[ωB97X-D3(BJ)] the reactant complex of the gas-phase protolysis MoCp2Cl2 + N2H4 → Mo(NH2NH)Cp2Cl + HCl, singlet: H-Cl distance (bond that the reaction forms) = 2.44 Å, H-Cl Mayer bond order (bond that the reaction forms) = 0.09
[r²SCAN+rVV10//rev-vdW-DF2] the reaction CH3CH* → CH3* + CH* on Al/Cu-terminated η2-CuAl(001) (axes b < c < a) (remark: not checked against measurements): reaction energy (each species adsorbed separately) = -0.22 eV
[PBEsol on r²SCAN geometries] amorphous Ta2O5 capacitor with TiN(001) electrodes and 5.2 excess O atoms per nm², Al on Ti's site (0.3 Å outside the electrode's outer plane; nearest its centre are Al at 0.0 Å, O at 1.8 Å and N at 2.1 Å) in a stack (remark: atoms' shifts narrowly missed their lab check; one small model of the interface): initial-state Ti 2p binding-energy shift caused by the defect (one atom 3.1 Å from the defect's centre) = 0.03 eV, initial-state Ti 2p binding-energy shift caused by the defect (mean over 4 atoms 3.2 Å from the defect's centre) = 0.00 eV, initial-state O 1s binding-energy shift caused by the defect (one atom 3.3 Å from the defect's centre) = -0.12 eV, initial-state Ta 4f binding-energy shift caused by the defect (one atom 3.5 Å from the defect's centre) = -0.21 eV
[r²SCAN] Sc segregated at the Σ9 (221)[1-10] symmetric tilt grain boundary in bcc Mo, Mo substitutional site, 3.2 Å off the boundary plane, 1 solute/0.89 nm² (remark: this method missed its lab check): segregation energy from a substitutional site in bulk Mo (negative if bound) = -0.01 eV
[r²SCAN+rVV10] tetragonal SrTiO3(001) surface with TiO2 termination, bare to begin with, plus 0.8 adsorbed HCl per nm², surface area of 1.21 nm² per cell: shift of the vacuum level from the unmodified surface (against the potential deep in the slab) = 0.59 eV
[rev-vdW-DF2 on r²SCAN+rVV10 geometries] SnO2 in non-crystalline form, one Ar atom, at one cell's bottleneck, in a ring of 5 Sn and 5 O atoms, centred 1.63 Å from the nearest atom of the undisturbed glass, closest contact Ar to O 2.40 Å (remark: not checked against measurements; a learned potential made the glass; bonds of the glass change): barrier to permeation (highest point of the easiest path through the glass, relative to the free gas) = 4.52 eV, barrier to diffusion (highest point of the easiest path through the glass, relative to the lowest site) = 4.28 eV
[r²SCAN+rVV10] bare TiO2 anatase (101) surface, O atom (bonded to C, and to Ti of the surface) of intact adsorbed acetone, coverage = 0.86/nm2: bond length O-C = 1.23 Å, bond length O-Ti (to the surface) = 2.16 Å, height above the adsorbate-free surface's top heavy atom = 1.2 Å
[HSE] C in Fd-3m, Au on C's site, charge -2, spin 1/2, about Cs symmetry, nucleus: C with 4 C at 1.52 to 1.55 Å, 5.35 Å from the atom with the most spin, mean of 2 alike: principal ¹³C hyperfine value (smallest in size) = 23.4 MHz, principal ¹³C hyperfine value (middle in size) = 23.7 MHz, principal ¹³C hyperfine value (largest in size) = 29.3 MHz, core-polarization part of the isotropic ¹³C hyperfine coupling = -1.45 MHz
[rev-vdW-DF2//r²SCAN+rVV10] GaMe3 adsorbed on bare amorphous HfO2, coverage 0.84 per nm², intact (remark: not checked against measurements; one small patch, and a learned potential made the glass): adsorption energy (negative if bound) = -1.45 eV
[r²SCAN] monoclinic ZrO2, N interstitial (N_i), spin-polarized, total moment 1 μB at charge state +2 and 0 μB at charge state +1 (remark: such energies were too low in their lab check): vertical emission energy if radiative (electron capture at charge +2) = 0.90 eV
[RPBE//r²SCAN+rVV10] HfO2(-111) (monoclinic, fluorinated surface, 18.3 F/nm²), reaction Hf(NH3)2* + 4 F* → Hf vacancy + HfF4(NH3)2(g) at a top Hf atom (originally bonded to 6 F; already out on the surface, 6.3 Å from its lattice site), surface: rebuilt, cell area: 1.31 nm² (remark: not checked against measurements; the surface has many rebuilt forms, and lower ones may exist; the surface is metastable, as it has a lower form): desorption energy of the etch product = 0.86 eV
[r²SCAN+rVV10] β-Si3N4(0001) with 6.0 OH and 6.0 NH per nm², etch step (*N)2(*NH)SiF + HF(g) + NH3(g) → (*N)(*NH)SiF2 + *NH + NH3(g) (HF breaking the Si-N back bond (to *N), with NH3 as the proton's relay), 1.50 nm² cell (remark: not checked against measurements; a proton is already shared or passed in the adsorbed state; the surface is metastable, as it has a lower form): co-adsorption energy of both molecules before reaction (negative if bound) = -1.52 eV
[r²SCAN on r²SCAN+rVV10 geometries] amorphous silicon nitride with excess silicon and 13 at.% incorporated H (SiN:H, simulated as Si52N56H16), reaction Si-Si + HCl → Si-Cl + H-Si of one molecule with one Si-Si bond, d(Si–Si) = 2.43 Å, site selected for a low-lying TS, attacked Si (3 N + 1 Si), leaving Si (1 H + 2 N + 1 Si, at 106°, 110° and 117° to the bond) (remark: not checked against measurements; the glass is a bond-switching model): energy of the molecule beside the bond before it reacts (relative to the free gas and the empty glass) = -0.12 eV
[r²SCAN] BaSnO3 in Pm-3m, cleavage on the (100) plane, cubic perovskite structure, cut between atomic planes 2.07 Å apart, with Ba and O outermost on one side and Sn and O on the other: rigid separation energy (at a rigid opening of 1.05 Å) = 1.564 J/m², rigid separation energy (at a rigid opening of 1.4 Å) = 1.896 J/m², rigid separation energy (at a rigid opening of 1.9 Å) = 2.170 J/m², rigid separation energy (at a rigid opening of 2.6 Å) = 2.345 J/m², rigid separation energy (at a rigid opening of 3.6 Å) = 2.428 J/m²
[DD-PBE0 on HSE06 geometries] theta-Al2O3, Hf–Ga complex (HfAl–GaAl), charge 0, spin 1/2, on the Al site with 4 O at a mean 1.77 Å and the Al site with 6 O at a mean 1.93 Å, about C1 symmetry, nucleus: Al with 6 O at 1.83 to 2.00 Å, 3.06 Å from the atom with the most spin (remark: this charge is never the stable one; the isotropic part lacks core polarization): isotropic ²⁷Al hyperfine coupling a = 46.4 MHz, axial ²⁷Al hyperfine coupling b (A∥ = a + 2b) = 1.53 MHz
[transition-state theory on r²SCAN+rVV10] a single Ni adatom at a B step (with a triangular microfacet) of Os(0001) (remark: this method missed its lab check on barriers): rate per path of hopping on the terrace (25 °C) = 1.5e+06 s⁻¹, rate per path of hopping on the terrace (100 °C) = 2.9e+07 s⁻¹, rate per path of hopping on the terrace (250 °C) = 8.3e+08 s⁻¹, rate per path of hopping on the terrace (400 °C) = 5.4e+09 s⁻¹